Q: What does r2SCAN+rVV10 give for N2H4 adsorbate on a fluorinated m-ZrO2(-111) slab, 18.0 F atoms/nm² (coverage 0.75 × 10¹⁴ cm⁻², molecular state) (remark: the surface is metastable, as it has a lower form; a bond of the surface opens)?
A: The deformation energy of the surface is 0.56 eV, the adsorbate distortion energy is 0.16 eV, the interaction energy of the strained adsorbate and surface in the distortion/interaction analysis is -2.24 eV, the ΔEc,nl on adsorption (nonlocal dispersion term) is -0.25 eV, the adsorption ΔZPE is 0.11 eV and the harmonic wavenumber of the highest-frequency adsorbate mode is 3549 1/cm.